Simulation summary

Li3TaO4 [Pmn21]
functional: r2SCAN
cohesive energy with spin-orbit coupling: 5.62 eV/atom

Hf2K2S5 [C2/c]
functional: r²SCAN+rVV10
cohesive energy with spin-orbit coupling: 5.04 eV/atom

Ta2CaLi2O7 [Cmcm]
functional: r2SCAN
cohesive energy with spin-orbit coupling: 6.38 eV/atom

PtS2 [R-3m]
functional: r²SCAN+rVV10
cohesive energy with spin-orbit coupling: 4.31 eV/atom
experiment: PtS2 (P-3m1): cohesive energy 4.25 eV per atom (heats of formation)

OsK2O3 [P63/m]
functional: r2SCAN
cohesive energy with spin-orbit coupling: 4.43 eV/atom

Pt3NiO8 [R-3m]
functional: r²SCAN+rVV10
cohesive energy with spin-orbit coupling: 4.37 eV/atom

WKRbS4 [P21/m]
functional: r²SCAN+rVV10
cohesive energy with spin-orbit coupling: 4.28 eV/atom

HfRb2S4 [Pbca]
functional: r²SCAN+rVV10
cohesive energy with spin-orbit coupling: 4.41 eV/atom

IrPtZnO6 [P-31c]
functional: r2SCAN
cohesive energy with spin-orbit coupling: 4.17 eV/atom

Hf(HPO3)2 [P-3m1]
functional: r²SCAN+rVV10
cohesive energy with spin-orbit coupling: 5.56 eV/atom

IrNaK2F6 [I4/m]
functional: r2SCAN
cohesive energy with spin-orbit coupling: 3.99 eV/atom

MgTa2(P2O7)3 [P21/c]
functional: r2SCAN
cohesive energy with spin-orbit coupling: 5.84 eV/atom

C13H14ClN3O3Pt [P-1]
functional: r²SCAN+rVV10
cohesive energy with spin-orbit coupling: 4.87 eV/atom

C6H18Cl4N2Pt [P21/c]
functional: r²SCAN+rVV10
cohesive energy with spin-orbit coupling: 3.87 eV/atom

RbAlW2O8 [P-3m1]
functional: r2SCAN
cohesive energy with spin-orbit coupling: 6.07 eV/atom

HfLiRbS3 [Cmcm]
functional: r2SCAN
cohesive energy with spin-orbit coupling: 4.58 eV/atom

IrCrCaO6 [P-31c]
functional: r2SCAN
cohesive energy with spin-orbit coupling: 5.05 eV/atom

TiPtO4 [I41md]
functional: r2SCAN
cohesive energy with spin-orbit coupling: 5.50 eV/atom

Rb2TaCl6 [I4/mmm]
functional: r²SCAN+rVV10
cohesive energy with spin-orbit coupling: 3.91 eV/atom

RbOsO4 [I41/a]
functional: r2SCAN
cohesive energy with spin-orbit coupling: 4.71 eV/atom

CaRhIrP2 [P3221]
functional: r2SCAN
cohesive energy with spin-orbit coupling: 5.17 eV/atom

WZrLi2N4 [Pmn21]
functional: r2SCAN
cohesive energy with spin-orbit coupling: 5.54 eV/atom

ZnIrNiTi [F-43m]
functional: r2SCAN
cohesive energy with spin-orbit coupling: 4.85 eV/atom

HfLa2CaO6 [R3]
functional: r2SCAN
cohesive energy with spin-orbit coupling: 6.94 eV/atom

NaCaTaS4 [P21/m]
functional: r²SCAN+rVV10
cohesive energy with spin-orbit coupling: 4.88 eV/atom

potassium octafluorotantalate [P63mc]
functional: r2SCAN
cohesive energy with spin-orbit coupling: 4.82 eV/atom

Pt2Li6O7 [P-1]
functional: r2SCAN
cohesive energy with spin-orbit coupling: 4.20 eV/atom

C13H10Cl2N2PtS [P-1]
functional: r²SCAN+rVV10
cohesive energy with spin-orbit coupling: 4.99 eV/atom

K2Ca2IrO6 [C2/m]
functional: r2SCAN
cohesive energy with spin-orbit coupling: 4.66 eV/atom

AlIrMnHf [I-4m2]
functional: r2SCAN
cohesive energy with spin-orbit coupling: 5.53 eV/atom

Ir5Ti4Y [P4/mmm]
functional: r2SCAN
cohesive energy with spin-orbit coupling: 6.36 eV/atom

potassium hexafluoroosmate(V) [R-3]
functional: r2SCAN
cohesive energy with spin-orbit coupling: 4.15 eV/atom